Relaxed structures from a DFT study of these cases:
- a 2-atom In cluster on α-cristobalite SiO2(101) with 2.4 OSiMe3 and 2.4 OH per nm²
- a single In adatom on α-cristobalite SiO2(101) with 2.4 OSiMe3 and 2.4 OH per nm²
- a 3-atom In cluster on α-cristobalite SiO2(101) with 2.4 OSiMe3 and 2.4 OH per nm²
- a 4-atom In cluster on α-cristobalite SiO2(101) with 2.4 OSiMe3 and 2.4 OH per nm²
- a 5-atom In cluster on α-cristobalite SiO2(101) with 2.4 OSiMe3 and 2.4 OH per nm²
- a 6-atom In cluster on α-cristobalite SiO2(101) with 2.4 OSiMe3 and 2.4 OH per nm²

They can include metastable forms and reference structures, such as a clean host or a free molecule. Learned potentials proposed many of the starting structures, and made any amorphous part.

A slab (C12H48In3O64Si36, net moment 1 μB), relaxed in rev-vdW-DF2 with the first 40 atoms held:
163
Lattice="12.8567 0 0 -2.0524 12.6918 0 0 0 30.6" pbc="T T F"
H 7.08 2.814 2
H 3.353 5.987 2
H -0.375 9.16 2
H 8.755 12.333 2
H 1.73 0.184 2.474
H 10.859 3.357 2.474
H 7.132 6.53 2.474
H 3.405 9.703 2.474
O 5.86 1.102 3.332
O 2.133 4.275 3.332
O 11.262 7.448 3.332
O 7.535 10.621 3.332
Si 6.589 2.542 3.355
Si 2.862 5.715 3.355
Si -0.866 8.888 3.355
Si 8.264 12.061 3.355
Si 2.254 0.294 3.843
O 9.266 0.518 3.774
Si 11.383 3.467 3.843
O 5.539 3.691 3.774
Si 7.656 6.64 3.843
O 1.812 6.864 3.774
Si 3.929 9.813 3.843
O 10.942 10.037 3.774
O 0 2.816 3.898
O 9.129 5.989 3.898
O 5.402 9.162 3.898
O 1.675 12.335 3.898
Si 5.232 0.017 4.345
O 2.383 1.84 4.29
Si 1.505 3.19 4.345
O 11.512 5.013 4.29
Si 10.634 6.363 4.345
O 7.785 8.186 4.29
Si 6.907 9.536 4.345
O 4.058 11.358 4.29
O 7.806 2.577 4.414
O 4.078 5.75 4.414
O 0.351 8.923 4.414
O 9.48 12.096 4.414
Si 9.105 1.718 4.854
O 10.418 2.672 4.893
Si 5.378 4.888 4.865
O 6.689 5.846 4.893
Si 1.649 8.066 4.856
O 2.965 9.015 4.892
Si 10.779 11.23 4.875
O -0.766 12.191 4.892
O 10.682 7.009 5.839
O 5.285 0.635 5.851
O 1.515 3.805 5.864
O 6.937 10.161 5.857
O 8.872 1.106 6.335
O 1.405 7.472 6.343
O 5.17 4.278 6.356
O 10.581 10.626 6.374
O 9.614 5.061 7.234
Si 4.829 0.19 7.345
O 0.492 1.876 7.333
Si 10.247 6.558 7.337
O 5.87 8.22 7.27
O 2.111 11.399 7.259
Si 1.113 3.377 7.384
Si 6.494 9.718 7.358
O 11.102 0.531 7.678
O 7.386 3.727 7.745
O 3.635 6.884 7.652
Si 9.604 1.142 7.781
Si 5.874 4.309 7.824
Si 2.141 7.502 7.789
O -0.107 10.048 7.829
O 3.706 1.226 7.896
O 9.112 7.57 7.91
Si -1.617 10.649 7.868
O -0.01 4.373 8.019
O 5.364 10.729 7.953
Si 12.556 0.865 8.338
Si 8.886 4.053 8.288
O 11.525 6.62 8.334
Si 5.097 7.209 8.287
Si 1.4 10.402 8.341
O 6.093 0.252 8.364
O 9.722 2.66 8.365
O 2.409 3.46 8.365
O 5.947 5.829 8.416
O 2.251 9.012 8.399
O 7.751 9.779 8.382
O -1.519 12.168 8.455
O 8.724 0.238 8.79
O 5.009 3.381 8.832
O 1.29 6.58 8.804
Si 3.631 2.517 8.884
Si -0.096 5.735 8.916
Si 8.975 8.85 8.914
O 10.334 9.744 8.868
Si 5.301 12.06 8.895
O 8.911 4.659 9.803
O 4.99 7.814 9.8
O 1.448 11.031 9.848
O 12.436 1.466 9.853
H 4.535 8.666 9.912
H 12.015 2.336 9.961
H 8.468 5.51 9.956
H 1.04 11.903 9.992
O 3.39 1.993 10.396
O 8.684 8.303 10.404
H 0.034 8.529 10.42
O -0.308 5.414 10.489
O 5.133 11.67 10.456
H 7.826 2.147 10.808
H 11.198 8.246 10.875
H 6.101 1.767 11.011
C -0.624 8.187 11.233
H 9.972 0.128 11.33
H 3.955 4.979 11.263
C 7.091 1.678 11.481
H 0.952 3.665 11.481
H 2.338 6.814 11.48
H 6.279 9.78 11.483
H 7.008 5.906 11.658
H 5.311 3.96 11.799
Si -0.114 6.482 11.791
Si 5.492 12.587 11.829
Si 3.202 2.678 11.919
C 4.26 4.22 11.999
Si 8.09 8.115 11.953
H 0.84 2.011 12.118
H 5.627 8.267 12.141
H -0.494 8.903 12.062
C 1.385 2.964 12.208
H 8.707 5.662 12.154
C 6.458 8.98 12.213
C 7.326 12.507 12.203
C 7.822 6.297 12.29
C 1.672 6.599 12.33
H 7.086 2.268 12.412
H 7.658 11.504 12.501
H 2.032 5.696 12.835
H 9.544 9.902 12.845
H 3.485 0.405 12.859
H 10.638 5.738 12.915
H 3.42 11.723 12.878
H 9.618 0.504 13.03
H 4.209 4.683 12.997
H 1.757 7.44 13.039
H 10.296 8.312 13.138
C 9.344 8.857 13.134
C 3.793 1.417 13.171
H 1.211 3.361 13.22
C 11.703 5.79 13.181
H 6.444 9.422 13.22
C 4.464 11.842 13.203
H 4.883 1.408 13.292
H 7.489 6.184 13.335
H 12.033 4.772 13.438
H 4.835 10.847 13.483
In -1.089 11.645 13.635
H 11.803 6.415 14.083
H 4.478 12.475 14.104
H 3.342 1.63 14.153
H 8.929 8.861 14.156
In 1.169 11.332 15.608
In -1.08 9.554 15.779

A slab (C12H48In3O64Si36, net moment 3 μB), relaxed in PBEsol with the first 40 atoms held:
163
Lattice="12.8567 0 0 -2.0524 12.6918 0 0 0 30.6" pbc="T T F"
H 7.08 2.814 2
H 3.353 5.987 2
H -0.375 9.16 2
H 8.755 12.333 2
H 1.73 0.184 2.474
H 10.859 3.357 2.474
H 7.132 6.53 2.474
H 3.405 9.703 2.474
O 5.86 1.102 3.332
O 2.133 4.275 3.332
O 11.262 7.448 3.332
O 7.535 10.621 3.332
Si 6.589 2.542 3.355
Si 2.862 5.715 3.355
Si -0.866 8.888 3.355
Si 8.264 12.061 3.355
Si 2.254 0.294 3.843
O 9.266 0.518 3.774
Si 11.383 3.467 3.843
O 5.539 3.691 3.774
Si 7.656 6.64 3.843
O 1.812 6.864 3.774
Si 3.929 9.813 3.843
O 10.942 10.037 3.774
O 0 2.816 3.898
O 9.129 5.989 3.898
O 5.402 9.162 3.898
O 1.675 12.335 3.898
Si 5.232 0.017 4.345
O 2.383 1.84 4.29
Si 1.505 3.19 4.345
O 11.512 5.013 4.29
Si 10.634 6.363 4.345
O 7.785 8.186 4.29
Si 6.907 9.536 4.345
O 4.058 11.358 4.29
O 7.806 2.577 4.414
O 4.078 5.75 4.414
O 0.351 8.923 4.414
O 9.48 12.096 4.414
Si 9.106 1.723 4.843
O 10.417 2.672 4.882
Si 5.378 4.891 4.857
O 6.687 5.847 4.883
Si 1.652 8.066 4.854
O 2.961 9.019 4.884
Si 10.78 11.235 4.865
O -0.766 12.189 4.882
O 10.684 6.998 5.843
O 5.279 0.624 5.852
O 1.564 3.805 5.853
O 6.904 10.141 5.865
O 8.872 1.128 6.325
O 5.171 4.29 6.348
O 1.434 7.486 6.352
O 10.579 10.653 6.367
O 9.576 5.083 7.219
O 0.54 1.859 7.279
Si 10.245 6.554 7.343
O 2.173 11.401 7.321
Si 4.873 0.201 7.362
Si 1.154 3.356 7.357
O 5.853 8.254 7.352
Si 6.506 9.736 7.391
O 11.122 0.59 7.621
O 7.37 3.736 7.747
O 3.623 6.923 7.749
Si 9.628 1.191 7.753
Si 5.865 4.329 7.815
Si 2.117 7.505 7.821
O -0.102 10.123 7.79
O 3.745 1.215 7.93
O 0.017 4.357 7.937
O 9.148 7.585 7.938
Si -1.621 10.688 7.855
O 5.423 10.766 8.032
O 6.15 0.288 8.349
Si 12.565 0.904 8.3
O 9.734 2.706 8.329
Si 8.866 4.076 8.277
O 11.523 6.564 8.339
Si 1.389 10.418 8.344
O 2.419 3.432 8.367
O 5.949 5.843 8.399
Si 5.097 7.227 8.359
O 2.182 9.008 8.45
O 7.806 9.797 8.352
O -1.549 12.193 8.463
O 8.78 0.286 8.779
O 5.005 3.405 8.826
O 1.257 6.569 8.815
Si 3.65 2.514 8.903
Si -0.095 5.671 8.886
Si 9.013 8.876 8.92
O 10.381 9.751 8.857
Si 5.357 12.126 8.923
O 12.437 1.548 9.788
O 8.9 4.676 9.789
H 12.099 2.458 9.855
O 5.064 7.759 9.893
O 1.391 11.026 9.874
H 8.274 5.386 10.018
H 1.071 11.938 10.004
H 4.397 8.423 10.173
O 3.426 1.994 10.414
O -0.303 5.192 10.414
O 8.738 8.403 10.429
O 5.188 11.86 10.51
H 7.893 2.387 10.658
H -0.111 8.201 10.678
H 10.998 7.941 10.904
H 6.198 1.966 11.009
H 10.125 0.593 11.121
H 3.431 5.052 11.073
H 6.649 6.199 11.129
H 6.214 9.779 11.257
C 7.227 1.918 11.399
C -0.876 7.818 11.377
H 0.789 3.318 11.602
H 4.987 4.341 11.573
Si 7.755 0.168 11.776
C 3.919 4.42 11.832
Si -0.463 6.065 11.845
Si 3.182 2.711 11.919
Si 8 8.139 11.903
C 9.609 0.13 11.976
H 8.14 5.623 11.984
C 7.352 6.391 11.959
In 2.577 9.638 11.973
H 0.984 1.623 12.116
H 7.958 11.806 12.101
H 1.95 6.557 12.207
C 6.596 9.327 12.183
H 7.277 2.538 12.31
C 1.357 2.65 12.267
H 10.14 5.125 12.296
H -0.839 8.461 12.275
H 5.758 8.8 12.67
H 3.844 4.941 12.8
C 11.102 5.157 12.829
C 1.131 6.122 12.804
H 9.878 0.706 12.878
H 6.767 6.27 12.887
H 6.917 10.138 12.853
H 11.434 4.117 12.986
H 5.161 1.781 13.127
H 3.776 0.656 13.205
C 4.068 1.723 13.221
H 1.457 5.14 13.171
H 9.739 9.388 13.166
In -0.248 11.115 13.224
H 3.77 12.222 13.218
H 1.148 2.934 13.312
H 10.028 7.631 13.286
C 9.248 8.404 13.262
C 4.868 12.233 13.319
H 5.189 11.213 13.58
H 0.98 6.785 13.676
H 10.946 5.611 13.82
H 7.16 0.198 14.173
H 3.792 2.115 14.215
H 8.722 8.386 14.231
In 1.841 9.943 14.837

A slab (C12H48In3O64Si36, net moment 3 μB), relaxed in rev-vdW-DF2 with the first 40 atoms held:
163
Lattice="12.8567 0 0 -2.0524 12.6918 0 0 0 30.6" pbc="T T F"
H 7.08 2.814 2
H 3.353 5.987 2
H -0.375 9.16 2
H 8.755 12.333 2
H 1.73 0.184 2.474
H 10.859 3.357 2.474
H 7.132 6.53 2.474
H 3.405 9.703 2.474
O 5.86 1.102 3.332
O 2.133 4.275 3.332
O 11.262 7.448 3.332
O 7.535 10.621 3.332
Si 6.589 2.542 3.355
Si 2.862 5.715 3.355
Si -0.866 8.888 3.355
Si 8.264 12.061 3.355
Si 2.254 0.294 3.843
O 9.266 0.518 3.774
Si 11.383 3.467 3.843
O 5.539 3.691 3.774
Si 7.656 6.64 3.843
O 1.812 6.864 3.774
Si 3.929 9.813 3.843
O 10.942 10.037 3.774
O 0 2.816 3.898
O 9.129 5.989 3.898
O 5.402 9.162 3.898
O 1.675 12.335 3.898
Si 5.232 0.017 4.345
O 2.383 1.84 4.29
Si 1.505 3.19 4.345
O 11.512 5.013 4.29
Si 10.634 6.363 4.345
O 7.785 8.186 4.29
Si 6.907 9.536 4.345
O 4.058 11.358 4.29
O 7.806 2.577 4.414
O 4.078 5.75 4.414
O 0.351 8.923 4.414
O 9.48 12.096 4.414
Si 9.105 1.72 4.85
O 10.42 2.671 4.892
Si 5.377 4.888 4.864
O 6.689 5.846 4.892
Si 1.648 8.063 4.862
O 2.964 9.016 4.894
Si 10.778 11.231 4.873
O -0.764 12.187 4.893
O 5.273 0.644 5.847
O 10.689 7.011 5.842
O 1.575 3.812 5.852
O 6.898 10.148 5.869
O 8.865 1.115 6.33
O 5.165 4.275 6.353
O 1.412 7.469 6.355
O 10.562 10.629 6.37
O 9.558 5.077 7.185
Si 4.836 0.203 7.345
O 0.516 1.856 7.256
Si 1.131 3.357 7.347
Si 10.224 6.556 7.332
O 5.822 8.247 7.335
O 2.138 11.398 7.273
Si 6.474 9.736 7.39
O 11.111 0.555 7.642
O 3.601 6.881 7.744
Si 9.618 1.17 7.765
O 7.365 3.712 7.767
Si 5.856 4.309 7.825
Si 2.1 7.488 7.827
O -0.117 10.069 7.794
O 3.695 1.212 7.913
O -0.017 4.37 7.895
O 9.108 7.583 7.912
Si -1.633 10.659 7.86
O 5.375 10.762 8.025
O 6.104 0.293 8.349
Si 12.568 0.885 8.293
O 9.739 2.694 8.335
Si 8.872 4.069 8.266
Si 5.076 7.21 8.348
Si 1.381 10.408 8.32
O 2.377 3.434 8.388
O 5.947 5.833 8.401
O 11.483 6.564 8.358
O 2.195 9.004 8.437
O 7.762 9.794 8.377
O -1.532 12.177 8.446
O 8.747 0.276 8.784
O 4.979 3.388 8.827
O 1.225 6.57 8.833
Si 3.615 2.505 8.904
Si -0.125 5.66 8.882
Si 8.975 8.861 8.922
O 10.346 9.742 8.871
Si 5.312 12.125 8.922
O 12.465 1.543 9.781
O 8.927 4.708 9.768
O 1.385 11.059 9.834
H 12.099 2.441 9.861
H 8.368 5.484 9.945
O 5.029 7.764 9.879
H 1.132 11.996 9.934
H 4.353 8.418 10.146
O 3.395 1.975 10.418
O -0.326 5.137 10.401
O 8.694 8.333 10.418
H 7.749 2.37 10.498
O 5.132 11.875 10.513
H -0.219 8.13 10.721
H 3.235 5.079 10.932
H 10.89 7.833 10.87
H 6.089 1.985 11.004
H 6.558 6.166 11.101
H 6.198 9.793 11.174
H 10.031 1.001 11.27
C 7.142 1.958 11.317
H 4.842 4.465 11.393
C -1.005 7.726 11.382
H 0.711 3.287 11.597
H 7.984 11.951 11.595
Si 7.707 0.225 11.748
C 3.784 4.504 11.695
Si -0.579 5.97 11.847
C 9.58 0.215 11.894
Si 3.129 2.761 11.894
Si 7.919 8.112 11.89
H 7.982 5.598 12.046
C 7.213 6.379 11.959
H 0.96 1.604 12.093
H 10.052 4.903 12.126
C 6.578 9.386 12.118
H 7.266 2.636 12.178
In 2.411 9.641 12.16
C 1.302 2.639 12.255
H 1.799 6.519 12.316
H -1.018 8.355 12.286
In -0.849 11.294 12.547
H 3.728 5.062 12.642
C 10.96 4.99 12.738
H 5.725 8.942 12.658
H 6.96 10.221 12.723
H 9.872 0.41 12.94
H 11.335 3.971 12.923
C 0.967 6.083 12.892
H 6.58 6.303 12.86
H 5.141 1.991 13.179
H 9.643 9.319 13.229
H 3.761 12.265 13.233
H 3.81 0.806 13.278
C 4.053 1.881 13.254
H 1.089 2.904 13.302
H 1.302 5.128 13.312
C 9.132 8.345 13.297
C 4.855 12.325 13.33
H 9.893 7.559 13.365
H 5.222 11.336 13.637
H 10.698 5.429 13.712
H 0.755 6.769 13.73
H 7.124 0.34 14.148
H 3.737 2.304 14.221
H 8.56 8.339 14.239
In 1.043 10.487 14.687

A slab (C12H48In4O64Si36, net moment 2 μB), relaxed in r2SCAN+rVV10 with the first 40 atoms held:
164
Lattice="12.8567 0 0 -2.0524 12.6918 0 0 0 30.6" pbc="T T F"
H 7.08 2.814 2
H 3.353 5.987 2
H -0.375 9.16 2
H 8.755 12.333 2
H 1.73 0.184 2.474
H 10.859 3.357 2.474
H 7.132 6.53 2.474
H 3.405 9.703 2.474
O 5.86 1.102 3.332
O 2.133 4.275 3.332
O 11.262 7.448 3.332
O 7.535 10.621 3.332
Si 6.589 2.542 3.355
Si 2.862 5.715 3.355
Si -0.866 8.888 3.355
Si 8.264 12.061 3.355
Si 2.254 0.294 3.843
O 9.266 0.518 3.774
Si 11.383 3.467 3.843
O 5.539 3.691 3.774
Si 7.656 6.64 3.843
O 1.812 6.864 3.774
Si 3.929 9.813 3.843
O 10.942 10.037 3.774
O 0 2.816 3.898
O 9.129 5.989 3.898
O 5.402 9.162 3.898
O 1.675 12.335 3.898
Si 5.232 0.017 4.345
O 2.383 1.84 4.29
Si 1.505 3.19 4.345
O 11.512 5.013 4.29
Si 10.634 6.363 4.345
O 7.785 8.186 4.29
Si 6.907 9.536 4.345
O 4.058 11.358 4.29
O 7.806 2.577 4.414
O 4.078 5.75 4.414
O 0.351 8.923 4.414
O 9.48 12.096 4.414
Si 9.104 1.722 4.838
Si 5.376 4.893 4.843
Si 1.648 8.069 4.836
O 10.411 2.671 4.866
O 6.682 5.845 4.866
O 2.956 9.015 4.865
Si 10.78 11.234 4.855
O -0.775 12.192 4.865
O 5.255 0.618 5.846
O 1.52 3.81 5.848
O 10.666 7.004 5.829
O 6.957 10.165 5.835
O 8.892 1.127 6.319
O 5.173 4.299 6.327
O 1.418 7.469 6.31
O 10.616 10.631 6.348
O 9.624 5.066 7.229
O 5.864 8.235 7.207
O 0.515 1.886 7.295
Si 10.257 6.552 7.322
Si 6.503 9.714 7.317
O 2.128 11.411 7.304
Si 4.835 0.197 7.351
Si 1.138 3.376 7.358
O 3.639 6.911 7.627
O 11.105 0.611 7.68
O 7.38 3.777 7.695
Si 2.145 7.504 7.747
Si 9.595 1.167 7.768
Si 5.874 4.343 7.781
Si -1.617 10.665 7.842
O 3.753 1.249 7.918
O 9.151 7.561 7.928
O -0.111 10.083 7.871
O 5.39 10.734 7.89
O 0.018 4.354 8.002
Si 5.103 7.235 8.228
O 6.136 0.257 8.305
Si 12.574 0.892 8.287
O 2.428 3.451 8.321
Si 8.865 4.072 8.259
O 11.552 6.595 8.277
O 2.222 9.005 8.343
O 7.752 9.746 8.332
O 9.666 2.673 8.358
O 5.939 5.859 8.356
Si 1.405 10.408 8.351
O -1.556 12.181 8.407
O 8.741 0.223 8.748
O 1.299 6.565 8.737
O 5.02 3.421 8.781
O 10.32 9.768 8.819
Si 5.32 12.052 8.827
Si 3.66 2.55 8.867
Si -0.074 5.725 8.861
Si 8.982 8.859 8.886
O 5.027 7.861 9.722
O 12.531 1.484 9.807
O 8.868 4.688 9.757
H 4.635 8.733 9.835
O 1.512 11.11 9.8
H 8.434 5.534 9.901
H 12.142 2.35 9.966
H -0.126 8.462 10.154
O 3.431 2.132 10.399
O -0.288 5.431 10.431
O 8.691 8.369 10.381
O 5.126 11.609 10.359
H 0.873 10.97 10.514
H 7.658 1.974 10.649
H 11.114 8.168 10.782
H 5.926 1.71 10.878
C -0.687 8.173 11.047
H 4.061 5.147 11.056
H 2.322 6.963 11.25
C 6.905 1.589 11.344
H 1.104 3.906 11.41
H 6.295 9.78 11.499
H 9.728 0.101 11.648
H 5.418 4.145 11.571
H 7.119 5.934 11.658
Si -0.083 6.535 11.677
C 4.392 4.433 11.814
H -0.528 8.96 11.79
Si 5.229 12.505 11.762
Si 3.328 2.903 11.868
Si 8.136 8.161 11.929
In -1.534 12.17 11.884
H 5.675 8.224 12.043
H 0.966 2.307 12.127
H 8.833 5.74 12.058
C 1.71 6.751 12.13
H 6.947 2.222 12.234
C 1.529 3.246 12.165
C 6.472 8.954 12.187
C 7.944 6.338 12.252
C 6.972 12.473 12.423
H 3.025 11.708 12.469
H 2.138 5.893 12.644
H 4.406 4.95 12.776
H 1.791 7.615 12.799
H 7.292 11.5 12.795
H 9.424 10.017 12.928
C 4.021 11.702 12.921
H 3.543 0.735 12.989
H 10.734 5.916 12.952
H 10.367 8.525 13.005
C 11.808 5.908 13.135
C 9.362 8.936 13.098
H 4.303 10.659 13.083
H 9.101 0.499 13.246
C 3.915 1.743 13.197
H 1.358 3.684 13.152
H 6.402 9.34 13.208
H 4.999 1.688 13.28
H 7.671 6.192 13.302
H -0.761 4.883 13.381
In 0.275 10.983 13.837
H 3.963 12.196 13.893
H -0.855 6.528 14.015
H 9.038 8.796 14.133
H 3.511 2.044 14.167
In 12.043 0.672 14.252
In -1.107 12.193 16.139

A slab (C12H48In4O64Si36, net moment 2 μB), relaxed in r2SCAN+rVV10 with the first 40 atoms held:
164
Lattice="12.8567 0 0 -2.0524 12.6918 0 0 0 30.6" pbc="T T F"
H 7.08 2.814 2
H 3.353 5.987 2
H -0.375 9.16 2
H 8.755 12.333 2
H 1.73 0.184 2.474
H 10.859 3.357 2.474
H 7.132 6.53 2.474
H 3.405 9.703 2.474
O 5.86 1.102 3.332
O 2.133 4.275 3.332
O 11.262 7.448 3.332
O 7.535 10.621 3.332
Si 6.589 2.542 3.355
Si 2.862 5.715 3.355
Si -0.866 8.888 3.355
Si 8.264 12.061 3.355
Si 2.254 0.294 3.843
O 9.266 0.518 3.774
Si 11.383 3.467 3.843
O 5.539 3.691 3.774
Si 7.656 6.64 3.843
O 1.812 6.864 3.774
Si 3.929 9.813 3.843
O 10.942 10.037 3.774
O 0 2.816 3.898
O 9.129 5.989 3.898
O 5.402 9.162 3.898
O 1.675 12.335 3.898
Si 5.232 0.017 4.345
O 2.383 1.84 4.29
Si 1.505 3.19 4.345
O 11.512 5.013 4.29
Si 10.634 6.363 4.345
O 7.785 8.186 4.29
Si 6.907 9.536 4.345
O 4.058 11.358 4.29
O 7.806 2.577 4.414
O 4.078 5.75 4.414
O 0.351 8.923 4.414
O 9.48 12.096 4.414
Si 9.103 1.722 4.836
Si 5.377 4.891 4.848
Si 1.649 8.07 4.838
O 10.41 2.671 4.867
O 6.681 5.845 4.867
O 2.958 9.017 4.866
Si 10.778 11.235 4.855
O -0.774 12.19 4.866
O 5.281 0.639 5.835
O 10.671 7.002 5.828
O 6.94 10.153 5.845
O 1.52 3.802 5.851
O 8.88 1.119 6.31
O 5.183 4.294 6.336
O 1.432 7.486 6.323
O 10.588 10.639 6.345
O 9.61 5.074 7.233
O 2.121 11.416 7.238
Si 4.841 0.195 7.322
O 0.485 1.894 7.308
Si 10.249 6.559 7.321
O 5.889 8.23 7.267
Si 6.516 9.717 7.342
Si 1.122 3.377 7.361
O 11.097 0.567 7.65
Si 9.601 1.158 7.749
O 7.377 3.763 7.737
O 3.643 6.939 7.663
Si 5.866 4.324 7.801
Si 2.148 7.531 7.767
O -0.104 10.097 7.785
Si -1.613 10.672 7.827
O 3.736 1.227 7.886
O 9.141 7.575 7.905
O 5.401 10.728 7.935
O 0.023 4.388 7.988
O 6.113 0.24 8.312
Si 12.55 0.88 8.293
O 9.699 2.67 8.322
O 2.415 3.438 8.327
Si 8.878 4.06 8.264
O 11.541 6.613 8.283
Si 5.112 7.228 8.274
O 7.778 9.77 8.343
Si 1.395 10.427 8.299
O 5.923 5.835 8.387
O 2.22 9.035 8.366
O -1.542 12.185 8.402
O 8.727 0.246 8.741
O 5.001 3.393 8.791
O 1.291 6.602 8.758
O 10.354 9.755 8.813
Si 5.317 12.065 8.847
Si 3.64 2.52 8.852
Si -0.077 5.75 8.858
Si 9.005 8.865 8.88
O 12.441 1.478 9.798
O 8.918 4.65 9.773
O 5.047 7.826 9.781
O 1.431 11.057 9.794
H 12.034 2.342 9.915
H 4.666 8.7 9.912
H 1.079 11.943 9.926
H 8.419 5.449 9.967
O 3.39 2.004 10.354
O -0.298 5.438 10.421
O 8.737 8.357 10.373
H 0.053 8.563 10.425
O 5.136 11.683 10.397
H 7.7 2.143 10.678
H 11.219 8.255 10.822
H 6.008 1.727 10.967
H 9.915 0.275 11.246
H 3.925 4.944 11.235
C -0.619 8.194 11.203
C 7.014 1.672 11.387
H 0.935 3.638 11.41
H 6.915 6.025 11.421
H 6.379 9.844 11.355
H 2.318 6.825 11.491
Si -0.125 6.479 11.717
H 5.267 3.94 11.783
Si 5.471 12.607 11.752
Si 3.177 2.652 11.876
Si 8.111 8.135 11.891
C 4.221 4.194 11.973
H -0.535 8.883 12.047
H 0.823 1.999 12.054
C 1.362 2.946 12.138
H 8.538 5.648 12.05
C 7.694 6.335 12.127
C 6.546 9.108 12.142
C 7.3 12.595 12.105
H 5.679 8.446 12.167
H 7.033 2.277 12.3
C 1.639 6.551 12.302
H 7.687 11.609 12.365
H 1.98 5.61 12.73
H 10.608 5.702 12.774
H 3.428 11.773 12.843
H 3.312 0.413 12.915
H 9.556 0.572 12.948
H 9.677 9.739 12.937
H 4.163 4.66 12.959
C 3.736 1.398 13.127
H 1.184 3.347 13.141
C 11.661 5.75 13.055
H 7.268 6.21 13.128
H 1.724 7.32 13.075
C 9.373 8.708 13.136
H 6.595 9.639 13.094
C 4.475 11.862 13.134
H 4.819 1.3 13.166
H 10.271 8.093 13.15
H 11.992 4.728 13.259
H 4.834 10.864 13.383
H 11.74 6.32 13.987
H 4.525 12.473 14.039
H 3.391 1.694 14.121
H 8.93 8.68 14.136
In 8.575 3.279 15.071
In 11.219 2.088 15.289
In 9.53 5.701 16.36
In -0.675 4.492 16.624

A slab (C12H48In4O64Si36, net moment 4 μB), relaxed in r2SCAN+rVV10 with the first 40 atoms held:
164
Lattice="12.8567 0 0 -2.0524 12.6918 0 0 0 30.6" pbc="T T F"
H 7.08 2.814 2
H 3.353 5.987 2
H -0.375 9.16 2
H 8.755 12.333 2
H 1.73 0.184 2.474
H 10.859 3.357 2.474
H 7.132 6.53 2.474
H 3.405 9.703 2.474
O 5.86 1.102 3.332
O 2.133 4.275 3.332
O 11.262 7.448 3.332
O 7.535 10.621 3.332
Si 6.589 2.542 3.355
Si 2.862 5.715 3.355
Si -0.866 8.888 3.355
Si 8.264 12.061 3.355
Si 2.254 0.294 3.843
O 9.266 0.518 3.774
Si 11.383 3.467 3.843
O 5.539 3.691 3.774
Si 7.656 6.64 3.843
O 1.812 6.864 3.774
Si 3.929 9.813 3.843
O 10.942 10.037 3.774
O 0 2.816 3.898
O 9.129 5.989 3.898
O 5.402 9.162 3.898
O 1.675 12.335 3.898
Si 5.232 0.017 4.345
O 2.383 1.84 4.29
Si 1.505 3.19 4.345
O 11.512 5.013 4.29
Si 10.634 6.363 4.345
O 7.785 8.186 4.29
Si 6.907 9.536 4.345
O 4.058 11.358 4.29
O 7.806 2.577 4.414
O 4.078 5.75 4.414
O 0.351 8.923 4.414
O 9.48 12.096 4.414
Si 9.103 1.722 4.835
Si 5.377 4.891 4.849
Si 1.649 8.069 4.841
O 10.41 2.671 4.867
O 6.681 5.846 4.867
O 2.957 9.016 4.867
Si 10.778 11.235 4.854
O -0.774 12.191 4.866
O 5.284 0.638 5.835
O 1.523 3.805 5.848
O 10.675 7.002 5.829
O 6.932 10.155 5.844
O 8.878 1.119 6.309
O 5.185 4.295 6.337
O 1.432 7.486 6.327
O 10.589 10.64 6.345
O 9.611 5.077 7.229
O 2.132 11.417 7.249
Si 4.849 0.198 7.324
O 0.493 1.896 7.306
Si 10.252 6.56 7.322
O 5.884 8.236 7.274
Si 6.514 9.723 7.344
Si 1.127 3.381 7.358
O 11.102 0.572 7.636
Si 9.607 1.161 7.745
O 7.378 3.767 7.742
O 3.638 6.939 7.671
Si 5.867 4.328 7.803
Si 2.142 7.531 7.774
O -0.101 10.103 7.781
Si -1.611 10.674 7.826
O 3.742 1.231 7.881
O 9.143 7.577 7.904
O 5.405 10.733 7.949
O 0.026 4.391 7.979
O 6.123 0.25 8.311
Si 12.552 0.884 8.287
O 9.703 2.673 8.316
O 2.421 3.445 8.321
Si 8.882 4.063 8.261
O 11.54 6.611 8.29
Si 5.107 7.231 8.277
O 7.786 9.778 8.332
Si 1.397 10.428 8.304
O 5.922 5.84 8.389
O 2.219 9.036 8.371
O -1.542 12.188 8.399
O 8.738 0.25 8.742
Si 3.641 2.522 8.848
O 5.002 3.395 8.793
O 1.285 6.604 8.769
O 10.36 9.753 8.812
Si -0.08 5.744 8.864
Si 9.008 8.869 8.874
Si 5.324 12.076 8.854
O 12.432 1.481 9.791
O 8.93 4.652 9.771
O 5.046 7.828 9.786
O 1.427 11.056 9.8
H 12.053 2.357 9.905
H 4.653 8.697 9.917
H 1.075 11.942 9.933
H 8.424 5.447 9.966
O 3.382 2 10.345
O -0.305 5.4 10.418
O 8.728 8.37 10.368
O 5.145 11.711 10.408
H 0.033 8.494 10.531
H 7.677 2.171 10.662
H 11.18 8.199 10.852
H 5.985 1.754 10.95
H 3.852 4.941 11.226
H 9.9 0.384 11.288
H 6.819 6.079 11.253
C -0.677 8.118 11.274
H 6.374 9.89 11.324
C 6.989 1.706 11.374
H 0.902 3.599 11.419
H 2.23 6.766 11.647
H 5.216 3.972 11.79
Si -0.209 6.387 11.764
Si 5.457 12.649 11.759
Si 3.15 2.636 11.869
Si 8.057 8.133 11.862
H 0.808 1.942 12.016
C 4.162 4.199 11.968
H 8.367 5.622 12.017
C 7.551 6.346 12.023
C 1.332 2.894 12.131
H -0.619 8.791 12.134
C 6.532 9.164 12.122
C 7.284 12.668 12.131
H 5.643 8.534 12.177
H 7.006 2.318 12.282
C 1.528 6.457 12.426
H 7.691 11.684 12.365
H 10.485 5.548 12.628
H 1.869 5.509 12.837
H 3.429 11.766 12.842
H 3.297 0.399 12.901
H 9.523 0.624 12.994
H 4.082 4.665 12.954
C 11.508 5.593 13.006
H 7.036 6.225 12.983
H 9.655 9.641 12.981
H 4.816 1.277 13.116
C 3.733 1.381 13.106
H 1.14 3.265 13.141
C 9.312 8.616 13.148
H 6.617 9.712 13.062
C 4.47 11.896 13.142
H 11.842 4.567 13.186
H 1.574 7.204 13.223
H 10.187 7.969 13.163
H 4.86 10.915 13.412
H 11.501 6.117 13.964
H 4.489 12.525 14.036
H 3.42 1.676 14.111
H 8.85 8.579 14.139
In 9.639 3.179 15.248
In 6.593 3.399 15.277
In 5.335 6.117 15.789
In 8.367 5.836 16.046
